alpha-Mg2C3, biaxially strained by +2% in the (001) plane, cell otherwise fixed
functional: DFT (r2SCAN)
electron effective mass m*: 0.47 m_0

rhombohedral La2GeCl2 (#166), biaxially strained by +0.8% in the (0001) plane
functional: HSE06+D3
electron effective mass m*: 0.41 m_0

rhombohedral PbCdSSe (#166)
functional: DFT (PBEsol)
electron effective mass m*: 0.19 m_0

orthorhombic SiS2 (#20)
functional: AM05
electron effective mass m*: 0.95 m_0

tetragonal Hf4N2O5 (#108)
functional: DFT (r2SCAN)
electron effective mass m*: 0.81 m_0

orthorhombic Ga2B4N3As3 (#38)
functional: HSE06+D3(BJ)
electron effective mass m*: 0.46 m_0

C20H14N2 (P-1)
functional: vdW-DF2
electron effective mass m*: 3.57 m_0

monoclinic Cs2H2Te (#15), biaxially strained by +2% in the (010) plane
functional: hybrid DFT (HSE06)
electron effective mass m*: 0.61 m_0

beta-Li3TaO4
functional: DFT (PBEsol)
electron effective mass m*: 1.49 m_0

trigonal Cd5ZnSTe5 (#156)
functional: r²SCAN+SOC
electron effective mass m*: 0.11 m_0

tetragonal Ca3SiO5 (#140)
functional: DFT (LDA)
electron effective mass m*: 1.21 m_0

orthorhombic C14H9I (#62), 6 GPa
functional: r²SCAN+D4+SOC
remark: doubtful: the result may have an error that comes from the set-up or the analysis
electron effective mass m*: 0.87 m_0

rhombohedral Li3NbS3Se (#160)
functional: DFT (PBEsol)
electron effective mass m*: 1.76 m_0

hexagonal GaS
functional: r²SCAN+D3(BJ)
electron effective mass m*: 0.45 m_0

CsCl-type BaO (#221)
functional: DFT (PBEsol)
electron effective mass m*: 0.44 m_0
experimental value: BaO (phase not stated): electron mass = 0.86 m_e (500 to 700 K, polaron, Hall mobility)

C2H9N11O8 (C2/c), at 2 GPa
functional: rVV10
remark: doubtful: two programs disagree under rVV10
electron effective mass m*: 5.16 m_0

ScO2 (C2/m), -1.2% biaxial strain in the (001) plane
functional: DFT (r2SCAN)
electron effective mass m*: 1.50 m_0

C10H8Br2Cl2N2Pt (P-1)
functional: rVV10
electron effective mass m*: 2.93 m_0

InGaS3 (Cmc21), +1% uniaxial strain along [001], other dimensions held
functional: rev-vdW-DF2
electron effective mass m*: 0.18 m_0

trigonal yttrium gallium nitride (YGaN2) (#164)
functional: DFT (LDA)
remark: doubtful: the gap is so narrow that the bands may be inverted
electron effective mass m*: 0.23 m_0

triclinic C3H5N9 (#2), 3 GPa
functional: r²SCAN+D3(BJ)-ATM
electron effective mass m*: 1.78 m_0

monoclinic CH7N7O4 (#7), biaxially strained by +1.5% in the (001) plane, cell otherwise fixed
functional: r²SCAN+D3(BJ)
remark: doubtful
electron effective mass m*: 7.10 m_0

monoclinic tin platinum sulfide (SnPt3S8) (#12)
functional: GLLB-SC
electron effective mass m*: 0.44 m_0

YHI2 (P63/mmc)
functional: rev-vdW-DF2+SOC
electron effective mass m*: 0.71 m_0